DFT results

compound, symmetry, case, method, remark, reciprocal of the direction-averaged inverse hole effective mass [m_0]
cubic Ca3PCl3, -, -, DFT-PBEsol, -, 0.411
CaPbHf2O6, P4/mmm, on the lattice of SrPbHf2O6, DFT-PBEsol, doubtful, 1.841